First-principles data

- a-InGaZnO4 (cooling rate 270 K/ps), In atom (bonded to 6 O; 3.04 Å from the defect) at interstitial H (charge -1; as a hydroxyl; nearest metals Ga at 2.3 Å, Ga at 2.6 Å, In at 2.9 Å, Ga at 2.9 Å and Zn at 3.0 Å): r2SCAN (remark: not checked against measurements; a learned potential made the glass; metals trap two of the electrons, and in HSE06 such forms are almost never as stable as charge +1; includes a lasting rearrangement of the glass; without the cell's charged background, about 0.2 eV higher per unit of positive charge; with the core hole its sign may differ) initial-state chemical shift of the In 1s binding energy from its mean in the defect-free film -0.23 eV, initial-state In 1s core-level shift (CLS) from the same atom's binding energy in the pristine structure 0.22 eV